First-principles data

Compound  Symmetry  Theory  Result
IrLaGeSi  Cmcm  r2SCAN  La 5d electron count per atom (filled states) 2.2; band center ε_5d − EF of occupied La states -2.69 eV; La 4f electron count per atom (filled states) 0.2; band center ε_4f − EF of occupied La states -1.87 eV; Ir 5d electron count per atom (filled states) 8.1; band center ε_5d − EF of occupied Ir states -3.10 eV
CuPdBa2Sb2  P-6m2  r2SCAN+rVV10  Ba 5p electron count per atom (filled states) 6.0; band center ε_5p − EF of occupied Ba states -13.37 eV; Pd 4d electron count per atom (filled states) 9.5; band center ε_4d − EF of occupied Pd states -2.55 eV; Cu 3d electron count per atom (filled states) 9.8; band center ε_3d − EF of occupied Cu states -2.58 eV
Bi2AuRh2  P4/mbm  r2SCAN  Rh 4d electron count per atom (filled states) 8.5; band center ε_4d − EF of occupied Rh states -2.23 eV; Au 5d electron count per atom (filled states) 9.7; band center ε_5d − EF of occupied Au states -4.17 eV; Bi 6s electron count per atom (filled states) 1.8; band center ε_6s − EF of occupied Bi states -11.31 eV
Na3Cm2(BO3)3  Amm2  r2SCAN  O 2p electron count per atom (filled states) 4.9; band center ε_2p − E_VBM of occupied O states -3.23 eV